DFT results

compound  symmetry  case  theory  remark  result
CuAu-I-type NiMn  -  -  WC  -  density of states within about 0.4 eV of the Fermi energy 1.019 states/eV per atom; max. atomic spin moment m$_s$ 3.110 μB
ZnPdLa$_2$As$_2$O$_2$  P-4m2  [100] axis strained uniaxially by +0.8%  r²SCAN  -  lowest zone-center optical phonon frequency (negative if imaginary) 51.68 cm-1
intermetallic Cu$_3$Sn  P6$_3$/mmc  -  PET-OMAD-S (machine-learned potential)  without LO-TO splitting  highest phonon wavenumber at q = 0 (without LO–TO splitting) 215 cm-1
BeCd$_3$S$_2$Se$_2$  R3m  -  r²SCAN  -  ΔE$_f$ -0.79 eV atom⁻¹
B2 ruthenium aluminide  -  [111] axis strained uniaxially by -3%  r2SCAN-L  -  bulk resistivity × MFP, basal plane 5.628 10⁻¹⁶ Ω m²; out-of-plane (c-axis) ρλ product 5.564 10⁻¹⁶ Ω m²; total energy per atom referenced to zero strain 13.61 meV atom⁻¹; applied uniaxial stress (σ > 0 for tension) -11.23 GPa
cadmium tantalum aluminum boride (Cd$_2$TaAlB$_8$)  P6/mmm  lattice fixed to that of Mg$_2$TaAlB$_8$  AM05  -  density of states within about 0.4 eV of the Fermi energy 0.163 states/eV per atom
intermetallic MnAu$_5$  P-62m  -  GGA-PBEsol  -  polycrystalline transverse sound velocity 1.418 km/s; Debye temperature derived from elastic moduli 187.3 K
MnPd2In  Fm-3m  -  HISS  -  net magnetization 1.21 μB/atom
Hg$_4$Mg$_2$SeS$_5$  Cm  -  GGA-PBEsol  doubtful: it relaxed to a cell whose proportions differ from the given one's by over 8%  compression modulus 57 GPa
MgPd3Au2  P-3m1  -  PET-OMat-S (machine-learned potential)  -  elastic stiffness constant C$_{11}$ 207.6 GPa; elastic stiffness constant C$_{12}$ 107.4 GPa; elastic stiffness constant C$_{13}$ 75.84 GPa; elastic stiffness constant C$_{33}$ 247.9 GPa; elastic stiffness constant C$_{44}$ 23.53 GPa
copper silicide (Cu$_3$Si$_2$)  R-3m  -  PET-OMAD-S (machine-learned potential)  without LO-TO splitting  highest phonon wavenumber at q = 0 (without LO–TO splitting) 336 cm-1
magnesium metagermanate (MgGeO$_3$)  R32  -  LDA  doubtful  reciprocal of the direction-averaged inverse hole effective mass 2.505 m0
Sn$_3$ZrS$_5$Se$_3$  R3m  -  GGA-PBEsol  -  volume 24.3 Å³/atom
CaTaO3  P4/mbm  -  HSE  -  elastic stiffness constant C$_{33}$ 458.1 GPa; elastic stiffness constant C$_{44}$ 49.99 GPa; frequency of the highest optical mode at Γ in the computed cell 675.7 cm-1; Hill-averaged Poisson ratio 0.312; v$_L$ (polycrystal) 6.326 km/s; polycrystalline transverse sound velocity 3.305 km/s
GaAl2P3  Imm2  -  AK13  -  computed band gap E$_g$ 2.90 eV
TeP$_2$O$_6$F$_2$  P-3  -  HSE06+D3  -  volume 14.6 Å³/atom
KGaSiSeS3  P1  -  mBJ  doubtful  reciprocal of the direction-averaged inverse hole effective mass 3.443 m0
titanium ruthenium silicide (TiRu$_2$Si)  Fm-3m  -  GGA-PBEsol  -  density of states within about 0.2 eV of the Fermi energy 0.034 states/eV per atom; Hill-averaged shear modulus G$_H$ 142.1 GPa; Young's modulus (Voigt–Reuss–Hill average) 362.4 GPa; elastic stiffness constant C$_{11}$ 492.4 GPa; elastic stiffness constant C$_{12}$ 156.1 GPa; elastic stiffness constant C$_{44}$ 127.0 GPa
Nb3WMo4  P4/mmm  -  r2SCAN+rVV10  -  volume 16.3 Å³/atom
intermetallic LaZnInGa$_2$  Imm2  -  HSE  -  computed band gap E$_g$ 0.00 eV
magnesium molybdenum selenide (MgMoSe$_4$)  C2/c  -  optB88-vdW  -  computed band gap E$_g$ 0.00 eV
K2CdSnBi2  P3m1  on the lattice of K2PbSnBi2  optB86b-vdW  -  density of states within about 0.2 eV of the Fermi energy 0.317 states/eV per atom
iron gallium silicide (FeGa$_2$Si)  P6$_3$/mmc  -  GGA-PBEsol  -  lowest zone-center optical phonon frequency (negative if imaginary) 92.07 cm-1
Ba$_2$N$_2$H  C2/c  -  GGA-PBEsol  -  density of states within about 0.2 eV of the Fermi energy 0.411 states/eV per atom; Hill-averaged shear modulus G$_H$ 16.93 GPa; Young's modulus (Voigt–Reuss–Hill average) 43.56 GPa; Hill-averaged Poisson ratio 0.287; v$_L$ (polycrystal) 3.337 km/s; polycrystalline transverse sound velocity 1.825 km/s